CaLaFe2O6 (P21/m) was studied in r²SCAN+U, where its Ca-3d N(E_F) per eV per Ca atom equals 0.002, its La-5d N(E_F) per eV per La atom equals 0.004, its La-4f N(E_F) per eV per La atom equals 0.002, its Fe-3d N(E_F) per eV per Fe atom equals 0.060 and its O-2p N(E_F) per eV per O atom equals 0.064.
Within r²SCAN+rVV10, Ba2InSbO (P21/m) is found to have a calculated band gap of 0.36 eV.
Within r2SCAN, Zr3Rh2Sn3 (P-62m) is found to have a shortest Rh–Sn bond length of 2.84 angstrom and a shortest Zr–Rh bond length of 2.84 angstrom.
Within r²SCAN+rVV10, CuC3N2H4Cl3 (P-1) is found to have a ΔE to next VB (same spin) of 0.01 eV.
Within r2SCAN, Ru2Zn3 (P4132) is found to have an optical dielectric constant (real part, 633 nm) of 8.7 and an imaginary dielectric function ε_2(633 nm) of 32.
Within r2SCAN, Pt2Cu3Au3 (Immm) is found to have an optical absorption per unit volume of a small spherical particle in water between 400 and 700 nm of 21 μm²/μm³ and an optical absorption per unit volume of a small spherical particle in water between 700 and 1350 nm of 4.1 μm²/μm³.
Within r2SCAN, La2ZrRh4Sb3 (P-4m2) is found to have a Fermi-level density of states g(E_F) in the presence of SOC of 0.74 per eV per atom.
Within r2SCAN, Li4Ga3Si3O12Br (P-43n) is found to have an elastic stiffness constant C11 of 88.0 GPa, an elastic stiffness constant C12 of 44.7 GPa and an elastic stiffness constant C44 of 40.2 GPa.
Within r2SCAN, Cu2InF8 (C2/m) is found to have a log-log slope of magnetic moment versus volume of 0.03 and a bulk modulus (K) of 75.4 GPa.
Within r2SCAN, CoPd3 (P4/mmm) is found to have a mean Co Bader volume of 10.6 Å3.
EuZnIO6 (P312) was studied in r2SCAN, where its electron effective mass for density of states calculations equals 7.4 m_0, its effective DOS N_c (T = 300 K) equals 5.1e+20 cm⁻³, its energy of the next same-spin conduction band above the lowest conduction band equals 2.80 eV, its exchange splitting between the conduction band minima of the two spin channels equals 2.68 eV, its effective mass of holes equals 3.2 m_0 and its density-of-states mass m_d* for holes equals 3.4 m_0.
BaCaNi4Si2 (P-6m2) was studied in r2SCAN, where its Ba-site V_zz equals -27.0 ×10²¹ V/m², its Ba quadrupolar asymmetry parameter η_Q equals 0.00, its magnitude of the Ba quadrupole coupling constant equals 154 MHz, its highest pure quadrupole resonance frequency of barium equals 77.0 MHz, its Ca-site V_zz equals -3.72 ×10²¹ V/m² and its Ca quadrupolar asymmetry parameter η_Q equals 0.00.